First-principles data

r2SCAN run on La₃CoIn₃Sn₂ (space group #189) finished: density of states at the Fermi level with spin-orbit coupling = 0.32 per eV per atom
r2SCAN run on BaPt₂Zn (space group #166) finished: density of states at the Fermi level with spin-orbit coupling = 0.53 per eV per atom